DFT results

1. Zn2SSe (space group P-4m2, tetragonal), (100) in-plane biaxial strain of +3%: DFT (PBEsol) (remark: without LO-TO splitting) highest zone-center phonon frequency 271 cm⁻¹